DFT results

rev-vdW-DF2 gives a two-dimensional crystal of ordered SnCdS₁.₅Te₀.₅ (on the lattice of Sn2Ge2S3Te) (remark: doubtful) a work function of 4.53 eV.
SevenNet-0 (machine-learned potential) gives the thorium ruthenium germanide ThRu₂Ge₂ (space group No. 139) (remark: without LO-TO splitting) a top optical phonon of 214 cm⁻¹.
GGA-PBE predicts that Au2 Ge2 Se5 (space group No. 164) (remark: doubtful) has a density of states within about 0.2 eV of the Fermi level of 0.471 states/eV per atom.
r²SCAN gives B2 Ga3 N1 P4 (space group No. 160) (+2.25% shear strain between [0001] and [11-20]) an energy relative to the unstrained cell of 1.671 meV/atom and a shear stress of 1.594 GPa.
GGA-PBE predicts that Co (space group No. 225) has a net moment of 1.65 μB per atom. In experiments on it, the saturation moment per atom is 1.7 μB (fcc, bulk phase value).
PBE+U predicts that SrMn2P2O8 (space group P-3) has a net moment of 0.00 μB per atom.
rVV10 predicts that Mo1 Se3 Ta1 Te1 (space group No. 156) has a density of states within about 0.2 eV of the Fermi level of 0.493 states/eV per atom.
LDA+SOC gives hcp Nb (space group P63/mmc) a density of states within about 0.2 eV of the Fermi level of 1.419 states/eV per atom.
GGA-PBE predicts that a two-dimensional crystal of S1 Se3 Sn1 Ti1 (+2% uniaxial strain along a shortest lattice vector, other dimensions held) has a mean distance to the nearest neighbour of 2.546 Å, a height between the outermost atoms of 3.091 Å, a shortest distance from Sn to its first shell of neighbours of 2.649 Å and a longest distance from Sn to its first shell of neighbours of 2.873 Å.
LDA gives the manganese germanide Mn₃Ge (space group No. 221) (remark: doubtful: it includes the strain energy of another functional's geometry) an energy relative to the P63/mmc structure of 42.65 meV/atom.
r²SCAN predicts that Sr2ZrTiO6 (space group P4mm) has an energy of formation of -3.48 eV per atom.
PBE+D3(BJ) gives Sb2 Te3 (space group No. 62) (remark: without LO-TO splitting) a top optical phonon of 166 cm⁻¹. Measurements on Sb2 Te3 (rhombohedral) find a highest zone-centre phonon of 165 cm⁻¹ (A1g mode).